First-principles data

SrₓNi₁₋ₓO (x = 0.969) [Fm-3m], substitutionally disordered alloy
functional: DFT-r2SCAN
average nearest-neighbor distance d(Sr–O): 2.58 Å
average nearest-neighbor distance d(Ni–O): 2.62 Å

wurtzite BeO, (B_Be + V_O) complex
functional: DFT-HSE06
remark: B_Be–v_O(-3) can rearrange into a lower defect; B_Be–v_O can rearrange into a lower defect
trap level Et − Ev (1-/3-): 7.96 eV
trap depth Ec − Et (1-/3-): 1.61 eV

monoclinic ZnGd₂O₄ [C2/m], V_Gd⁰ center, site 4i at 0.11 0 0.45, Gd-rich
functional: DFT-r2SCAN
unrelaxed formation energy E_f: 14.75 eV
net moment change: 8 μB

RbAuSe [Cmcm], interstitial H, in the growth that favours it most
functional: r2SCAN+rVV10 with HSE06 band edges
formation energy with the Fermi level at midgap: 1.95 eV

tetragonal SnCrGaO₆ [P4₂nm]
functional: DFT-r2SCAN
atomic volume: 10.4 Å³ per atom

Sc3AlO6 [R-3], (21-34) surface, ending in ScO over ScO2
functional: DFT-r2SCAN
height of occupied surface states above the valence-band maximum (VBM): 0.75 eV
unoccupied surface-state position below the conduction band edge: 0.60 eV
isotropic surface stress f (tensile positive): 0.6 N/m

orthorhombic PtMgSe₂ [Immm]
functional: r2SCAN+rVV10
calculated Eg: 0.00 eV

RuₓMn₁₋ₓSi (x = 0.5) [P2₁3], substitutionally disordered alloy
functional: DFT-r2SCAN
atomic volume: 12.7 Å³ per atom

AlₓGa₁₋ₓN (x = 0.883) [P6₃mc], substitutionally disordered alloy
functional: DFT-r2SCAN
ΔE_mix: 1.8 meV per atom
enthalpic interaction parameter: 0.035 eV per shared site
crystallographic density Dx: 3.63 g cm⁻³
excess volume over the linear Vegard interpolation between end members: 0.0 %

monoclinic BiAsSe [C2/m], (1 1 0)-oriented surface, top layer Se, then BiAs
functional: r2SCAN+rVV10
WF: 4.81 eV

MgO2 [Pa-3], S on O's site
functional: r2SCAN with HSE06 band edges
remark: further charges may be stable
trap level Et − Ev (1+/0): 1.47 eV
trap depth Ec − Et (1+/0): 4.89 eV

rhombohedral LaAlO3 [R-3c], Si on Al's site next to a vacancy of La
functional: DFT-HSE06
remark: the host may rearrange around Si_Al–v_La(+2); a lower state of Si_Al–v_La(+2) may be missing
pairing energy for Si_Al¹⁺ + V_La¹⁺ → (Si_Al–V_La)²⁺ (energy cost of separating the pair): 0.20 eV

CdₓSn₁₋ₓS (x = 0.875) [P6₃mc], substitutionally disordered alloy
functional: DFT-HSE06
remark: The cell didn't keep the structure that is given, since its atoms moved up to 1.8 Å from their sites, so its values are those of a distorted form
calculated Eg: 1.49 eV

monoclinic SrSiN₂ [P2₁/c], C_N center, site 4e at 0.28 0.73 0.12
functional: r2SCAN with HSE06 band edges
number of unpaired electrons in the +1 charge state: 2
number of unpaired electrons in the 0 charge state: 1
number of unpaired electrons in the -1 charge state: 0.00

3R-MoSeS, V_Se center, in the growth that favours it most
functional: r2SCAN+rVV10 with HSE06 band edges
energy of formation for net charge 0 with the electron chemical potential at the VBM: 1.53 eV
energy of formation for net charge -1 with the electron chemical potential at the VBM: 2.29 eV
energy of formation for net charge -2 with the electron chemical potential at the VBM: 3.52 eV
energy of formation for net charge -3 with the electron chemical potential at the VBM: 5.41 eV

monoclinic HfO₂ [P2₁/c], Sr_Hf center
functional: DFT-HSE06
remark: the host may rearrange around Sr_Hf(+1); the host may rearrange around Sr_Hf(0)
trap level Et − Ev (1+/0): 0.59 eV
trap depth Ec − Et (1+/0): 5.10 eV

InVO4 [Cmcm], Si on V's site
functional: r2SCAN with HSE06 band edges
remark: further charges may be stable
PL band width W(300 K) for electron capture by the 0 state: 0.67 eV

(YₓCa₁₋ₓ)₂Ru₂O₇ (x = 0.375) [Fd-3m], substitutionally disordered alloy
functional: DFT-r2SCAN
atomic volume: 12.0 Å³ per atom

33R-SiC, (01-12)-oriented surface, top layer Si, then C (out of SiC) and Si, from the bulk band edges
functional: DFT-HSE06
E_vac − E_VBM: 6.13 eV
expt.: SiC (phase not stated): ionisation energy 6.5 eV (approximate value)

monoclinic NH₄ScAs₂O₇ [P2₁/c], self-localized electron
functional: DFT-r2SCAN
remark: The perfect crystal gains by a distortion that a defect or a carrier set off in another calculation, so it is probably unstable at 0 K, and these numbers are for the undistorted form
stabilisation energy of the self-trapped state: 1.48 eV
Ec − Et: 4.00 eV
energy cost of the lattice distortion: 2.52 eV

cubic Bi₄Au₃La₃ [I-43d], V_La center
functional: r2SCAN+rVV10 with HSE06 band edges
trap level Et − Ev (0/1-): 0.15 eV
trap depth Ec − Et (0/1-): 0.62 eV
trap level Et − Ev (1-/2-): 0.31 eV
trap depth Ec − Et (1-/2-): 0.46 eV
trap level Et − Ev (2-/3-): 0.31 eV
trap depth Ec − Et (2-/3-): 0.46 eV

MoTeSe [P-3m1]
functional: r2SCAN+rVV10
energy per unit area required to peel a layer from the bulk: 23.2 meV/Å²
E_exfoliation: 78 meV per atom
vacuum level shift ΔE_vac across the layer: 0.79 eV
overall nucleus-to-nucleus thickness of the 2D sheet: 3.45 Å
strain ε of the layer when freed from the bulk: 0.0 %

tetragonal Cu₂AgSbTe₄ [I-42m], (0 0 1)-oriented surface, top layer 2 Te, then 2 Cu and, on the other side, top layer AgSb, then 2 Te
functional: r2SCAN+rVV10
averaged surface energy E_surf: 0.52 J m-2
mean surface stress (fxx + fyy)/2 (tension positive): 0.9 N/m

zinc-blende GaP [F-43m], Te on P's site next to a vacancy of Ga
functional: DFT-HSE06
remark: another spin is within 0.1 eV
net spin magnetic moment ms at defect charge +1: 3 μB
net spin magnetic moment ms at defect charge 0: 2 μB

monoclinic IrZn₂CuO₆ [P2₁/c], (0 0 1)-oriented surface, top layer Zn, then O, from the bulk band edges
functional: DFT-HSE06
E_vac − E_VBM: 6.00 eV

h-BN [P63/mmc], N on B's site next to interstitial H
functional: DFT-r2SCAN
remark: the host may rearrange around N_B(-1)
pairing energy for N_B¹⁻ + Hᵢ¹⁻ → (N_B–Hᵢ)²⁻ (energy cost of separating the pair): 1.61 eV

α-Tb₂S₃, F_S center, site 4c at 0.27 0.25 0.2
functional: DFT-HSE06
remark: 4f levels left out
trap level Et − Ev (1+/0): 1.30 eV
trap depth Ec − Et (1+/0): 0.02 eV

hexagonal VGe₂ [P6₂22], Ge vacancy (v_Ge) diffusion, path: the easiest that leads in all three directions
functional: r2SCAN on a learned potential's paths
activation energy for migration in all three dimensions: 0.41 eV

monoclinic TaInSr₂O₆ [C2/m], (3 1 -1)-oriented surface, top layer O, then O and O
functional: DFT-r2SCAN
surface energy σ: 1.33 J m-2

trigonal Pb₅Sb₂S₈ [P-3m1]
functional: r2SCAN+rVV10
energy per unit area required to peel a layer from the bulk: 18.3 meV/Å²
E_exfoliation: 18 meV per atom
ionisation energy of the monolayer: 5.78 eV
1L electron affinity: 5.15 eV

monoclinic fergusonite NbLuO₄, V_O⁰ center, site 8f at 0.25 0.03 0.79, O-rich
functional: DFT-r2SCAN
ΔEf: 6.08 eV

monoclinic Y2O3 [C2/m], (100) surface, ending in O over Y and, on the other side, ending in YO over O
functional: DFT-r2SCAN
averaged surface energy E_surf: 1.32 J m-2
height of occupied surface states above the valence-band maximum (VBM): 0.21 eV
unoccupied surface-state position below the conduction band edge: 0.88 eV
mean surface stress (fxx + fyy)/2 (tension positive): 0.9 N/m
expt.: Y2O3 (monoclinic, C2/m): mean surface energy 2.78 J/m² (surface enthalpy)